Crystal	System	Functional	Remark	Mean ΔE_rxn from zero up to this coverage [eV]
initially clean Si(100)-p(2×2) with buckled dimers after adsorption of 5.1 H atoms per nm²	reaction H(g) → H(surface), 1.18 nm² cell	rev-vdW-DF2//r2SCAN+rVV10	r2SCAN+rVV10 missed its lab check on metals	-3.36